| formula | symmetry | case | functional | remark | ΔE_sub [eV] |
|---|---|---|---|---|---|
| La₂Cu₄Ga₃Sn | #21 | gallium-site zinc (ZnGa) (5-fold site), 1 in 9 | r2SCAN | doubtful: it includes the strain energy of another functional's geometry | 0.72 |